compound & symmetry & theory & result \\
\hline
C9H19O4PSi & P21 & r2SCAN+rVV10 & H 1s PDOS per atom integrated over occupied states 0.7; VBM-referenced center of mass of the occupied H 1s partial DOS -5.03 eV; Si 3p PDOS per atom integrated over occupied states 1.9; VBM-referenced center of mass of the occupied Si 3p partial DOS -4.00 eV; C 2p PDOS per atom integrated over occupied states 3.2; VBM-referenced center of mass of the occupied C 2p partial DOS -3.78 eV \\
orthorhombic Ag$_{2}$In$_{8}$Ga$_{3}$ & Cmmm, #65 & DFT-r2SCAN & real permittivity ε′ at 633 nm -34; Im(ε) at 633 nm 22 \\
cubic PtPS & P2$_{1}$3, #198 & DFT-r2SCAN & minimum phosphorus–sulfur bond distance d$_{min}$ 2.13 angstrom; minimum platinum–phosphorus bond distance d$_{min}$ 2.38 angstrom \\
hexagonal Zr$_{5}$Pb$_{3}$O & P6$_{3}$/mcm, #193 & DFT-r2SCAN & unscreened plasma energy of the conduction electrons 2.84 eV; smallest principal value of unscreened ħω_p 2.04 eV; lowest plasmon energy 15.45 eV; fraction of incident sunlight absorbed by an opaque specimen 50 %; visible transmittance T$_{vis}$ at a film thickness of 10 nm 25 %; spectral width of the hyperbolic regime 0.00 eV \\
tetragonal CaLaMg & P4/nmm, #129 & DFT-r2SCAN & La 5d PDOS per atom integrated over occupied states 2.6; barycentre of the filled part of the La 5d band referenced to the Fermi energy -1.00 eV; La 4f PDOS per atom integrated over occupied states 0.1; barycentre of the filled part of the La 4f band referenced to the Fermi energy -0.62 eV \\
cubic ScTiCoRu & F$\bar{4}$3m, #216 & DFT-r2SCAN & Sc 3d PDOS per atom integrated over occupied states 2.0; barycentre of the filled part of the Sc 3d band referenced to the Fermi energy -2.35 eV; Ti 3d PDOS per atom integrated over occupied states 2.8; barycentre of the filled part of the Ti 3d band referenced to the Fermi energy -2.19 eV; Co 3d PDOS per atom integrated over occupied states 7.9; barycentre of the filled part of the Co 3d band referenced to the Fermi energy -2.02 eV \\
AgInTeS4 & Imma & DFT-r2SCAN & G-modulus 19.4 GPa; tensile modulus 52.9 GPa; Poisson coefficient 0.36; theoretical density 4.79 g/cc; bulk modulus B 64.6 GPa; universal elastic anisotropy index 0.81 \\
rhombohedral BiFeO$_{3}$ (bismuth iron oxide) & R$\bar{3}$c, #167 & r2SCAN+U & oxygen electric field gradient (V$_{zz}$) 1.74 ×10²¹ V/m²; quadrupole asymmetry parameter for oxygen 0.46; magnitude of e²qQ/h at the O site 1.08 MHz; highest zero-field quadrupole resonance frequency of the O nuclei 0.312 MHz \\
La6SnBi & P4/mmm & DFT-r2SCAN & G-modulus 23.6 GPa; tensile modulus 60.3 GPa; Poisson coefficient 0.28; theoretical density 7.46 g/cc; bulk modulus B 44.9 GPa; universal elastic anisotropy index 0.44 \\
rhombohedral Ba$_{4}$PbCl$_{10}$ & R$\bar{3}$m, #166 & r2SCAN+rVV10 & m$_{n}$* parallel to the (001) plane 1.5 m₀ \\
monoclinic CoCrO$_{4}$·H$_{2}$O & C2/c, #15 & r2SCAN+U shifted to the HSE06 gap & photon energy at which the direct absorption coefficient reaches 1 μm⁻¹ 2.97 eV; calculated absorption onset relative to the band gap 0.19 eV; photon energy at which the direct absorption coefficient reaches 10 μm⁻¹ 3.13 eV; α at 589 nm (direct transitions only) 0.00 per μm; limiting efficiency of a 0.5-micrometre-thick solar cell based on the direct absorption spectrum 4.6 % \\
monoclinic Ba$_{2}$NbN$_{3}$ & C2/c, #15 & DFT-r2SCAN & effective mass of holes at 30° to the a-axis 2.0 m₀; hole effective mass at 30° from the c* axis 3.3 m₀; m$_{h}$* along b 6.1 m₀ \\
VTeSe4 & P-1 & r2SCAN+rVV10 & C$_{45}$ -1.1 GPa; C$_{46}$ 2.6 GPa; C$_{56}$ 0.2 GPa \\
hexagonal MnNi$_{6}$Sn & P$\bar{6}$m2, #187 & DFT-r2SCAN & N(E$_{F}$) 0.84 per eV per atom \\
orthorhombic LaPd$_{3}$Ga & Imma, #74 & DFT-r2SCAN & real permittivity ε′ at 633 nm -1.4; Im(ε) at 633 nm 19 \\
tetragonal KPdPS$_{4}$ & I4/mcm, #140 & r2SCAN + SOC & spin-orbit-induced spin splitting in the valence band 0.00 meV; linear spin-splitting coefficient for holes 0.00 eV Å; spin-orbit-induced spin splitting in the conduction band 0.00 meV; spin-splitting coefficient α$_{CB}$ 0.00 eV Å \\